Computed values

Within r2SCAN + T-matrix and Boltzmann transport, Ir on Al's site in wurtzite AlN (space group P63mc) (charge +2, no free-carrier scattering, 1e20 defects/cm³) (remark: this method missed its lab check on dopants that give free carriers; the defect's scattering is probably a little low) is found to have a mean phonon scattering rate at 2 THz due solely to defect-induced IFC changes of 0.53 ns⁻¹, a mean phonon scattering rate at 3 THz due solely to defect-induced IFC changes of 3.8 ns⁻¹, a mean phonon scattering rate at 4 THz due solely to defect-induced IFC changes of 26 ns⁻¹, a mean phonon scattering rate at 6 THz due solely to defect-induced IFC changes of 70 ns⁻¹, a mean phonon scattering rate at 8 THz due solely to defect-induced IFC changes of 98 ns⁻¹ and a mean phonon scattering rate at 12 THz due solely to defect-induced IFC changes of 90 ns⁻¹.
C on the Mg site (C(Mg)) in rocksalt magnesia (defect charge +2, C in a relaxed off-site position, scattering by free carriers excluded, 1e20 defects per cm³) was studied in PBEsol (partly with r2SCAN force constants) + T-matrix and Boltzmann transport (remark: the same calculation in r2SCAN missed its lab check on dopants that give free carriers; the defect's scattering is probably a little low), where its mean phonon scattering rate at 2 THz due solely to defect-induced IFC changes equals 4.9 ns⁻¹, its mean phonon scattering rate at 3 THz due solely to defect-induced IFC changes equals 21 ns⁻¹, its mean phonon scattering rate at 4 THz due solely to defect-induced IFC changes equals 64 ns⁻¹, its mean phonon scattering rate at 6 THz due solely to defect-induced IFC changes equals 220 ns⁻¹, its mean phonon scattering rate at 8 THz due solely to defect-induced IFC changes equals 250 ns⁻¹ and its mean phonon scattering rate at 12 THz due solely to defect-induced IFC changes equals 280 ns⁻¹.
Within PBEsol (partly with r2SCAN force constants) + T-matrix and Boltzmann transport, Pb on Ge's site in zinc-blende GeSi (space group F-43m) (ordered model, neutral, 1e20 defects/cm³) (remark: the same calculation in r2SCAN missed its lab check; the real, disordered material conducts heat much less well) is found to have a mean phonon scattering rate at 0.5 THz due solely to defect-induced IFC changes of 0.0020 ns⁻¹, a mean phonon scattering rate at 1 THz due solely to defect-induced IFC changes of 0.033 ns⁻¹, a mean phonon scattering rate at 1.5 THz due solely to defect-induced IFC changes of 0.24 ns⁻¹, a mean phonon scattering rate at 2 THz due solely to defect-induced IFC changes of 3.7 ns⁻¹, a mean phonon scattering rate at 3 THz due solely to defect-induced IFC changes of 37 ns⁻¹ and a mean phonon scattering rate at 4 THz due solely to defect-induced IFC changes of 26 ns⁻¹.
Au on Si's site in 3C-SiC (space group F-43m) (neutral, 3 unpaired electrons, 1e20 defects/cm³) was studied in HSE06 (partly with r2SCAN force constants) + T-matrix and Boltzmann transport (remark: the same calculation in r2SCAN missed its lab check; leaves out scattering by the defect's spin or reorientation; from a small supercell, whose images affect the defect strongly), where its mean phonon scattering rate at 2 THz due solely to defect-induced IFC changes equals 0.076 ns⁻¹, its mean phonon scattering rate at 3 THz due solely to defect-induced IFC changes equals 0.44 ns⁻¹, its mean phonon scattering rate at 4 THz due solely to defect-induced IFC changes equals 1.8 ns⁻¹, its mean phonon scattering rate at 6 THz due solely to defect-induced IFC changes equals 30 ns⁻¹, its mean phonon scattering rate at 8 THz due solely to defect-induced IFC changes equals 140 ns⁻¹ and its mean phonon scattering rate at 12 THz due solely to defect-induced IFC changes equals 82 ns⁻¹.
An interstitial Al atom (Al(i)) in cubic carbon (space group #227) (net charge +2, 1 unpaired e⁻, 1E20 defects/cc, free-carrier scattering omitted) was studied in r2SCAN + T-matrix and Boltzmann transport (remark: this method missed its lab check on dopants that give free carriers; leaves out scattering by the defect's spin or reorientation), where its mean phonon scattering rate at 4 THz due solely to defect-induced IFC changes equals 0.71 ns⁻¹, its mean phonon scattering rate at 6 THz due solely to defect-induced IFC changes equals 4.2 ns⁻¹, its mean phonon scattering rate at 8 THz due solely to defect-induced IFC changes equals 16 ns⁻¹, its mean phonon scattering rate at 12 THz due solely to defect-induced IFC changes equals 120 ns⁻¹, its mean phonon scattering rate at 16 THz due solely to defect-induced IFC changes equals 220 ns⁻¹ and its mean phonon scattering rate at 24 THz due solely to defect-induced IFC changes equals 220 ns⁻¹.
Within PBEsol (partly with r2SCAN force constants) + T-matrix and Boltzmann transport, Ti on the B site (Ti(B)) in c-boron arsenide (charge-neutral, 1 unpaired spin, Ti relaxed off-center to an interstitial-like position next to a vacancy, 1 × 10²⁰ defects per cm³) (remark: the same calculation in r2SCAN missed its lab check; leaves out scattering by the defect's spin or reorientation; rough, as its electronic state depends on the k-points; sensitive to a small gap between the defect's levels) is found to have a mean phonon scattering rate at 1.5 THz due solely to defect-induced IFC changes of 5.2 ns⁻¹, a mean phonon scattering rate at 2 THz due solely to defect-induced IFC changes of 67 ns⁻¹, a mean phonon scattering rate at 3 THz due solely to defect-induced IFC changes of 150 ns⁻¹, a mean phonon scattering rate at 4 THz due solely to defect-induced IFC changes of 130 ns⁻¹, a mean phonon scattering rate at 6 THz due solely to defect-induced IFC changes of 150 ns⁻¹ and a mean phonon scattering rate at 8 THz due solely to defect-induced IFC changes of 100 ns⁻¹.
Within HSE06 (partly with r2SCAN force constants) + T-matrix and Boltzmann transport, Ru on the Al site (Ru(Al)) in α-aluminum oxide (space group #167) (1×10²⁰ cm⁻³ of defects in the -1 charge state, neglecting phonon-carrier scattering) (remark: the same calculation in r2SCAN missed its lab check on dopants that give free carriers; the defect's scattering is probably a little low) is found to have a mean phonon scattering rate at 2 THz due solely to defect-induced IFC changes of 0.40 ns⁻¹, a mean phonon scattering rate at 3 THz due solely to defect-induced IFC changes of 2.1 ns⁻¹, a mean phonon scattering rate at 4 THz due solely to defect-induced IFC changes of 7.2 ns⁻¹, a mean phonon scattering rate at 6 THz due solely to defect-induced IFC changes of 42 ns⁻¹, a mean phonon scattering rate at 8 THz due solely to defect-induced IFC changes of 69 ns⁻¹ and a mean phonon scattering rate at 12 THz due solely to defect-induced IFC changes of 120 ns⁻¹.
Within r2SCAN + T-matrix and Boltzmann transport, Y on Ga's site in β-Ga2O3 (space group C2/m) (octahedral Ga site, neutral, 1e20 defects/cm³) (remark: this method missed its lab check) is found to have a mean phonon scattering rate at 1.5 THz due solely to defect-induced IFC changes of 2.1 ns⁻¹, a mean phonon scattering rate at 2 THz due solely to defect-induced IFC changes of 12 ns⁻¹, a mean phonon scattering rate at 3 THz due solely to defect-induced IFC changes of 74 ns⁻¹, a mean phonon scattering rate at 4 THz due solely to defect-induced IFC changes of 63 ns⁻¹ and a mean phonon scattering rate at 6 THz due solely to defect-induced IFC changes of 45 ns⁻¹.
Within HSE06 (partly with r2SCAN force constants) + T-matrix and Boltzmann transport, B on the In site (B(In)) in cubic indium(III) oxide (In site with C2 symmetry, neutral charge state, off-site B resembling an interstitial-vacancy pair, defect concentration 1×10²⁰ cm⁻³) (remark: the same calculation in r2SCAN missed its lab check) is found to have a mean phonon scattering rate at 0.5 THz due solely to defect-induced IFC changes of 0.19 ns⁻¹, a mean phonon scattering rate at 1 THz due solely to defect-induced IFC changes of 3.8 ns⁻¹, a mean phonon scattering rate at 1.5 THz due solely to defect-induced IFC changes of 38 ns⁻¹, a mean phonon scattering rate at 2 THz due solely to defect-induced IFC changes of 120 ns⁻¹, a mean phonon scattering rate at 3 THz due solely to defect-induced IFC changes of 140 ns⁻¹ and a mean phonon scattering rate at 4 THz due solely to defect-induced IFC changes of 130 ns⁻¹.
Within PBEsol (partly with r2SCAN force constants) + T-matrix and Boltzmann transport, S on the O site (S(O)) in zincite (zinc(II) oxide) (1 × 10²⁰ neutral defects per cubic centimeter) (remark: the same calculation in r2SCAN missed its lab check; the longest shear waves are probably too slow) is found to have a mean phonon scattering rate at 0.5 THz due solely to defect-induced IFC changes of 0.0071 ns⁻¹ and a mean phonon scattering rate at 1 THz due solely to defect-induced IFC changes of 0.13 ns⁻¹.
Within r2SCAN + T-matrix and Boltzmann transport, O on the As site (O(As)) in zincblende gallium(III) arsenide (space group #216) (1×10²⁰ cm⁻³ neutral defects, each with 1 unpaired electron and oxygen relaxed off-center) (remark: this method missed its lab check; leaves out scattering by the defect's spin or reorientation) is found to have a mean phonon scattering rate at 0.5 THz due solely to defect-induced IFC changes of 0.10 ns⁻¹, a mean phonon scattering rate at 1 THz due solely to defect-induced IFC changes of 2.9 ns⁻¹, a mean phonon scattering rate at 1.5 THz due solely to defect-induced IFC changes of 55 ns⁻¹, a mean phonon scattering rate at 2 THz due solely to defect-induced IFC changes of 71 ns⁻¹, a mean phonon scattering rate at 3 THz due solely to defect-induced IFC changes of 69 ns⁻¹ and a mean phonon scattering rate at 4 THz due solely to defect-induced IFC changes of 19 ns⁻¹.
As on the Zn site (As(Zn)) in rhombohedral indium gallium zinc oxide (space group #160) (ordered model, q = +1, n_def = 1×10²⁰ cm⁻³, without phonon-carrier scattering) was studied in r2SCAN + T-matrix and Boltzmann transport (remark: this method missed its lab check on dopants that give free carriers; the defect's scattering is probably a little low; the real, disordered material conducts heat much less well), where its mean phonon scattering rate at 0.5 THz due solely to defect-induced IFC changes equals 0.071 ns⁻¹, its mean phonon scattering rate at 1 THz due solely to defect-induced IFC changes equals 1.4 ns⁻¹, its mean phonon scattering rate at 1.5 THz due solely to defect-induced IFC changes equals 12 ns⁻¹, its mean phonon scattering rate at 2 THz due solely to defect-induced IFC changes equals 140 ns⁻¹, its mean phonon scattering rate at 3 THz due solely to defect-induced IFC changes equals 66 ns⁻¹ and its mean phonon scattering rate at 4 THz due solely to defect-induced IFC changes equals 70 ns⁻¹.
Within HSE06 (partly with r2SCAN force constants) + T-matrix and Boltzmann transport, S on the O site (S(O)) in α-beryllia (1 × 10²⁰ neutral defects per cubic centimeter) (remark: the same calculation in r2SCAN missed its lab check) is found to have a mean phonon scattering rate at 3 THz due solely to defect-induced IFC changes of 0.16 ns⁻¹, a mean phonon scattering rate at 4 THz due solely to defect-induced IFC changes of 0.59 ns⁻¹, a mean phonon scattering rate at 6 THz due solely to defect-induced IFC changes of 4.2 ns⁻¹, a mean phonon scattering rate at 8 THz due solely to defect-induced IFC changes of 17 ns⁻¹, a mean phonon scattering rate at 12 THz due solely to defect-induced IFC changes of 60 ns⁻¹ and a mean phonon scattering rate at 16 THz due solely to defect-induced IFC changes of 49 ns⁻¹.